[DFT-HSE06] oxygen vacancy (V_O) close to the interface between amorphous SiO₂ and amorphous InGaZnO₄ (model 2), 5.7 Å into the amorphous SiO2 from interface 1, at a site bonded to 2 Si (remark: one site in one model; one charge is only metastable; this method missed its lab check): +2/+1 trap level above the valence band edge of amorphous InGaZnO₄ = 2.92 eV, conduction band minimum of amorphous InGaZnO₄ minus the (+2/+1) charge transition level = -0.30 eV, +2/+1 trap level above the valence band edge of amorphous SiO₂ = 4.08 eV, conduction band minimum of amorphous SiO₂ minus the (+2/+1) charge transition level = 3.39 eV